DFT results

Crystal & Case & Theory & Remark & Result \\
\hline
Co–Zr pair (neutral atoms, isolated) & lowest electronic state found, classical scattering by the repulsive part of the potential, by centre-of-mass energy & scalar-relativistic MP2 & not checked against measurements; less sure, as one determinant describes the pair poorly; far from CCSD(T), as second order isn't enough & momentum-transfer cross section (at 100 eV) 3.51 Å²; momentum-transfer cross section (at 300 eV) 2.33 Å²; momentum-transfer cross section (at 1000 eV) 1.35 Å²; momentum-transfer cross section (at 3000 eV) 0.711 Å² \\
a shorted capacitor of wurtzite AlN (0001) between W(110) electrodes & 8 cation planes thick, bcc W strained to fit the film, abrupt single-domain model, polarized from bottom to top, with one N moved from the film's outermost layer into the electrode at the top interface, one per 42 Å², neutral cell, planes counted from the interface that the polarization points away from & r²SCAN+rVV10 & not checked against measurements & defect-induced band shift relative to the Fermi level in cation plane 7 -0.77 eV; defect-induced band shift relative to the Fermi level in cation plane 8 -0.32 eV \\
atomic O adsorbed on GaN(0001), with three F for every four top Ga atoms & coverage 0.95 per nm² & RPBE-D3//r²SCAN+rVV10 & not checked against measurements; the slab has an unscreened polarization field; a bond of the surface opens & adsorption energy (negative if bound) -2.43 eV; adsorption energy (against half a free O2 molecule) 0.47 eV \\
the gas-phase reaction Ru(chd)(CO)2 + Si(NH2)4 → RuH(NHSi(NH2)3)(chd)(CO)2 & second reactant: a molecular model of an amino group; surface modeled: silicon nitride; chd: 1,3-cyclohexadiene & PW6B95-D3(BJ)//ωB97X-D3(BJ) & not checked against measurements & activation enthalpy at 298 K (from separated reactants, singlet path) 90.0 kJ/mol \\
underdense amorphous InGaZnO4 of density 4.75 g/cm³ & O atom (bonded to 2 Ga; to 3 Ga without the defect; 3.15 Å from the defect) at an O vacancy (charge +2; the missing O was bonded to 1 Ga and 2 Zn; nearest metals Ga at 2.5 Å, Zn at 2.8 Å, Zn at 2.9 Å, In at 3.0 Å and Ga at 3.7 Å) & r²SCAN & not checked against measurements; a learned potential made the glass; without the cell's charged background, about 0.2 eV higher per unit of positive charge; with the core hole its sign may differ & initial-state O 1s binding-energy shift (relative to its element's mean in the defect-free film) 0.24 eV; initial-state O 1s binding-energy shift (relative to the same atom without the defect) -0.09 eV \\
gaseous AlH(iPr)⁻ & singlet, anion of: hydrido(isopropyl)aluminium & ωB97X-D3(BJ) & - & Hirshfeld charge on the Al atom -0.28 e; Hirshfeld charge on the lone H on the central Al -0.26 e; Hirshfeld charge on the isopropyl ligand -0.46 e \\
clean (0001) surface of ruthenium in comparison with amorphous SiO2 bearing 4.1 OH per square nanometer & initial uptake of tricarbonyl(trimethylenemethane)ruthenium after the inhibitor 2,2,6,6-tetramethyl-3,5-heptanedione (enol) (100 Pa; a layer with a one-molecule gap in each cell wherever it stays), precursor at 10 Pa & transition-state theory on r²SCAN+rVV10 (no better than guessing on published processes) & this method missed its lab check on sticking probabilities; first steps on ideal surfaces, not a film's selectivity; one patch of a glass that a learned potential made; the reference surface relaxed to a lower form; the slab has a lower form; this approach missed its lab check on selectivity; uptake on Ru(0001) is rough; uptake on SiO2 may be too low & log10 of the uptake rate on Ru(0001) over that on SiO2 (150 °C) 7.6 \\
the reaction AlH2Cl* → AlH2* + Cl* on Al/Ni-terminated NiAl(110) & - & harmonic transition-state theory on r²SCAN+rVV10//rev-vdW-DF2 & the same calculation in rev-vdW-DF2 missed its lab check on barriers; no saddle was found on the path & log10 of the forward rate constant in s⁻¹ (200 °C) 8.4; log10 of the forward rate constant in s⁻¹ (300 °C) 9.4; log10 of the forward rate constant in s⁻¹ (400 °C) 10.1; log10 of the backward rate constant in s⁻¹ (300 °C, per site at unit coverages) 13.1; log10 of the reaction probability per collision from the gas (300 °C) 0.0 \\